compound; system; functional; remark; result
gas-phase reaction VI2 → VI + I; -; PBE0-D3(BJ); -; "V-I bond distance to the departing ligand in the reactant complex 2.552 Å; total Wiberg-Mayer bond index to the leaving ligand 0.87; relaxed force constant of the cleaved bond, before cleavage 153 N/m; q_Bader(LG), reactant (LG = leaving group) -0.59 e; electronic dissociation energy to frozen fragments 344 kJ/mol"
beta-silicon nitride; Au substitutional on Si (AuSi), M_tot = 0 μ_B at q = -1, M_tot = 1 μ_B at q = -2, metastable state at q = -1; HISS; "a lower electronic state was found; from an extrapolated curve; such barriers missed their lab check, and real ones can be far lower"; hole capture barrier E_b (classical, CCD, initial charge state q = -2) 1.69 eV
free pair of neutral nitrogen and rhenium atoms; lowest state found, referenced to the free atoms; scalar-relativistic ωB97M-V; "not checked against measurements; lacks spin-orbit coupling, which matters here"; "pair potential V(r) at r = 0.8 Å 134.7 eV; pair potential V(r) at r = 0.9 Å 74.93 eV; pair potential V(r) at r = 1 Å 40.59 eV; pair potential V(r) at r = 1.1 Å 20.57 eV; pair potential V(r) at r = 1.2 Å 8.603 eV; pair potential V(r) at r = 1.3 Å 1.462 eV"
gas-phase dissociative ionization e⁻ + SnCl4(thf) → SnCl4 + THF⁺ + 2 e⁻; thf: tetrahydrofuran; ωB97M-V//ωB97X-D3(BJ); not checked against measurements; thermochemical threshold E_th(0 K) 9.80 eV
e + B(CF3)2 → CF3 + B(CF3)+ + 2e (dissociative ionization, gas phase); -; ωB97M-V//ωB97X-D3(BJ); not checked against measurements; thermochemical threshold E_th(0 K) 13.40 eV
gaseous SOI2; name: diiodooxosulfur; ωB97M-V//ωB97X-D3(BJ); "not checked against measurements; spin-contaminated"; VDE of the anion 4.04 eV
TiN(111) with θ(O) = 1 at the next N sites and θ(H) = 1/3 on top of the O; "MoO2Cl2 adsorbed on a full inhibitor layer of trimethoxy(propyl)silane (bound by Si(nPr)(OMe)3 + H* → SiC5H13O2* + CH4O; 1.8 per nm²), 1.62 nm² supercell"; transition-state theory on rev-vdW-DF2//r2SCAN+rVV10; "not checked against measurements; the adsorbed precursor is ionized, so this holds only at about one per cell; with estimated vibrations"; "E_a(molecular desorption, 400 °C) in the Arrhenius rate law 0.51 eV; log10[k_des,mol (s⁻¹)] at 250 °C 11.4; log10[k_des,mol (s⁻¹)] at 400 °C 12.6"
aqueous silicon–hydrogen bond oxidation in the Si(GeH3)F2–H cluster model of SiGe with HO2⁻ as the oxidizing agent; alternative path (not the lowest found) via multi-step oxidation, 3 extra explicit waters, 1 M etchant; ωB97M-V/C-PCM//B3LYP-D4; "this method missed its lab check; rough, as a constrained structure stands in for a saddle; probably too high, as this functional overestimates saddles with a long O-O bond"; activation free energy at 25 °C (largest rise from the reactants or any earlier minimum) 80.9 kJ/mol